When Mg2Au8In (No. 71) is calculated with r²SCAN, the plasma frequency ωp is 6.07 eV, the Fermi-surface rms average of vF is 10.0 ×10⁵ m/s, the ρ·λ is 14.0 ×10⁻¹⁶ Ω m², the minimum plasma frequency is 4.80 eV, the maximum plasma energy ħω_p is 6.79 eV and the ρ0λ along the best axis is 11.2 ×10⁻¹⁶ Ω m².
We ran r²SCAN on SrPtIn4 (Pmma) and found that its plasma frequency ωp is 3.82 eV, its Fermi-surface rms average of vF is 6.28 ×10⁵ m/s, its ρ·λ is 23.2 ×10⁻¹⁶ Ω m², its minimum plasma frequency is 3.61 eV, its maximum plasma energy ħω_p is 4.02 eV and its ρ0λ along the best axis is 22.3 ×10⁻¹⁶ Ω m².
When Au5In2Ge (P1) is calculated with r²SCAN, the plasma frequency ωp is 5.21 eV, the Fermi-surface rms average of vF is 8.27 ×10⁵ m/s, the ρ·λ is 16.1 ×10⁻¹⁶ Ω m², the minimum plasma frequency is 4.93 eV, the maximum plasma energy ħω_p is 5.57 eV and the ρ0λ along the best axis is 14.6 ×10⁻¹⁶ Ω m².
When Rh2Sn3 (No. 194) is calculated with r²SCAN, the plasma frequency ωp is 5.35 eV, the Fermi-surface rms average of vF is 8.31 ×10⁵ m/s, the ρ·λ is 14.5 ×10⁻¹⁶ Ω m², the minimum plasma frequency is 3.97 eV, the maximum plasma energy ħω_p is 5.92 eV and the ρ0λ along the best axis is 11.8 ×10⁻¹⁶ Ω m².
When Mg14MnAl (No. 38) is calculated with r²SCAN, the plasma frequency ωp is 5.01 eV, the Fermi-surface rms average of vF is 7.16 ×10⁵ m/s, the ρ·λ is 15.3 ×10⁻¹⁶ Ω m², the minimum plasma frequency is 4.76 eV, the maximum plasma energy ħω_p is 5.15 eV and the ρ0λ along the best axis is 14.4 ×10⁻¹⁶ Ω m².
We ran r²SCAN on Ba2Au3Sn (No. 25) and found that its plasma frequency ωp is 3.43 eV, its Fermi-surface rms average of vF is 6.05 ×10⁵ m/s, its ρ·λ is 26.6 ×10⁻¹⁶ Ω m², its minimum plasma frequency is 2.80 eV, its maximum plasma energy ħω_p is 3.80 eV and its ρ0λ along the best axis is 22.9 ×10⁻¹⁶ Ω m².
We ran r²SCAN on CaAuGa (Imm2) and found that its plasma frequency ωp is 4.05 eV, its Fermi-surface rms average of vF is 5.41 ×10⁵ m/s, its ρ·λ is 19.0 ×10⁻¹⁶ Ω m², its minimum plasma frequency is 2.55 eV, its maximum plasma energy ħω_p is 5.22 eV and its ρ0λ along the best axis is 13.0 ×10⁻¹⁶ Ω m².
We ran r²SCAN on HfZr2TiO (No. 123) and found that its plasma frequency ωp is 4.50 eV, its Fermi-surface rms average of vF is 3.78 ×10⁵ m/s, its ρ·λ is 9.86 ×10⁻¹⁶ Ω m², its minimum plasma frequency is 4.19 eV, its maximum plasma energy ħω_p is 4.66 eV and its ρ0λ along the best axis is 9.33 ×10⁻¹⁶ Ω m².